DFT results

a-InGaZnO (In:Ga:Zn = 2:2:1), O atom (bonded to 1 In, 2 Ga and 1 Zn; 3.42 Å from the defect) at interstitial H (charge +1; as a hydroxyl; nearest metals Ga at 2.2 Å, Ga at 2.5 Å, Ga at 2.7 Å, In at 2.8 Å and Ga at 3.3 Å) by LAK on r2SCAN geometries (remark: such values missed their lab check; a learned potential made the glass) -> ¹⁷O quadrupolar coupling constant C_Q 4.58 MHz
Ge(100)-(2×1), with one H on each dimer atom, reaction GeH4 → GeH3* + H*, 1.28 nm² cell, gas at 10 Pa by transition-state theory on HSE06-D3(BJ)//r2SCAN+rVV10 (remark: r2SCAN+rVV10 missed its lab check on sticking probabilities; with estimated vibrations) -> log10 of the net rate per site in s⁻¹ at 150 °C, ignoring competing reactions -17.5, log10 of the net rate per site in s⁻¹ at 250 °C, ignoring competing reactions -13.6, log10 of the net rate per site in s⁻¹ at 350 °C, ignoring competing reactions -10.9, log10 of the net rate per site in s⁻¹ at 450 °C, ignoring competing reactions -9.0
β-Si3N4 [P63/m], interstitial N, charge +1, C1 symmetry, local vibrational mode: the 2nd highest of 2, mainly a stretch of Si-N, in a phonon gap by RPBE at r2SCAN's lattice (remark: its lab check passed, but had no case like this; the structure may be metastable in r2SCAN; may lie within the host's longitudinal optical band) -> harmonic vibrational wavenumber 784 cm⁻¹
reaction CNH2* → NH2* + C* on Ni/Si-terminated NiSi(010) (axes b < a < c) by harmonic transition-state theory on r2SCAN+rVV10//rev-vdW-DF2 (remark: the same calculation in rev-vdW-DF2 missed its lab check on barriers) -> decadic logarithm of the forward rate coefficient in s⁻¹ at 200 °C 4.2, decadic logarithm of the forward rate coefficient in s⁻¹ at 300 °C 5.8, decadic logarithm of the forward rate coefficient in s⁻¹ at 400 °C 7.0, log10(k_rev/s⁻¹) at 300 °C, per site at unit coverages 1.5
Ge–H bond oxidation in GeH(GeH3)F-H (Ge cluster model) by aqueous HO2⁻, stepwise oxidative pathway, 1 M etchant, 3 added explicit waters by B3LYP-D4/C-PCM (remark: this method missed its lab check; ωB97M-V's barriers for Ge and SiGe are far above those from measured etch rates) -> Gibbs free energy increase at 25 °C between the two points that define the ωB97M-V barrier 97.1 kJ/mol
gas-phase reaction MgPh2 → MgPh + Ph by a collision-limit estimate on r2SCAN-D4//PBE0-D3(BJ) (remark: not checked against measurements) -> log10 of the upper limit to the high-pressure-limit rate constant (s⁻¹) at 200 °C -11.0, log10 of the upper limit to the high-pressure-limit rate constant (s⁻¹) at 300 °C -5.8, log10 of the upper limit to the high-pressure-limit rate constant (s⁻¹) at 400 °C -2.1
Y,Ga-codoped polar orthorhombic (Pca2_1) ZrO2 with Y on 6.25% and Ga on 6.25% of the cation sites and compensating vacancies on 3.12% of the O sites, unstressed, one Zr28Y2Ga2O62 special quasi-random structure, single-domain, long axis labelled 1, positive 3 along the polarization relative to the fluorite parent phase by PBEsol (remark: not checked against measurements) -> C44 62 GPa, C55 56 GPa, C66 90 GPa
a-InGaZnO (In:Ga:Zn = 1:1:4), Ga atom (bonded to 4 O; 3.16 Å from the defect) at an O vacancy holding one H (charge +1; as H on metal; the missing O was bonded to 2 Ga and 1 Zn; nearest metals Zn at 1.9 Å, Ga at 1.9 Å, Ga at 1.9 Å, Ga at 3.2 Å and Ga at 3.4 Å) by r2SCAN (remark: such values missed their lab check; a learned potential made the glass) -> C_Q (e²qQ/h) of ⁷¹Ga -8.0 MHz, EFG tensor asymmetry 0.41
aqueous Sc-O scission with the HF/H3O⁺ pair as the etchant (Sc(OH)2(H2O)-OSc(OH)2(H2O) cluster for Sc2O3), via initial addition of the incoming ligand to the metal, 1 M etchant as a preformed complex, 3 added explicit waters by ωB97M-V/SMD//B3LYP-D4 (remark: this method missed its lab check; the change with temperature is unreliable; the metal has fewer neighbors than in many solids, so may react far more easily than its film; the metal may hold too few waters; ωB97M-V's barriers on metals are below measured ones; forms with a further bridge, which can be much lower, were left out) -> Gibbs free energy of activation ΔG‡ at 80 °C for the greatest climb from the reactants or any previously reached minimum 59.7 kJ/mol, per-bond log10 TST rate (rate in s⁻¹) for 1 M preassociated etchant at T = 80 °C 4.0
SiCl3I* on the Si-terminated RhSi(011) surface (MnP structure type, axes b < a < c) by r2SCAN+rVV10//rev-vdW-DF2 (remark: the same calculation in rev-vdW-DF2 missed its lab check on binding energies) -> adsorption free energy in the harmonic approximation at 200 °C and 10 Pa 0.56 eV, adsorption free energy in the harmonic approximation at 300 °C and 10 Pa 0.81 eV, adsorption free energy in the harmonic approximation at 400 °C and 10 Pa 1.06 eV
OH-terminated amorphous TiO2 (4.1 OH nm⁻²), reaction O-[C3H9Si]* + HfCl4 → O-HfCl3* + [C3H9Si]Cl at a full inhibitor layer of (dimethylamino)trimethylsilane (bound by SiMe3(NMe2) + H* → SiC3H9* + C2H7N; 3.4 per nm²), less one molecule per cell,, surface cell area 1.46 nm² by optB88-vdW//r2SCAN+rVV10 (remark: not checked against measurements; one patch of a glass that a learned potential made) -> ΔE‡ relative to the separated reactants -0.03 eV, ETS − EIS, with the adsorbed state as initial state (IS) 1.58 eV, final-state energy with products adsorbed, relative to reactants at infinite separation -0.88 eV, reaction energy from the separated reactants to the separated products 0.29 eV
regular Al-O bond near the interface of Al2O3 on As-terminated In0.5Ga0.5As(001), 1.0 Å into the amorphous Al2O3 from interface 1, the upper As-terminated (001) face of In0.5Ga0.5As against Al2O3, total charge 0, reaction: Al-O + HF → Al-F + H-O by HISS (remark: one path at one site in one model; the bonds that change differ from those named; not checked against measurements) -> activation barrier in the forward direction 1.16 eV, reverse barrier 0.85 eV, reaction energy 0.31 eV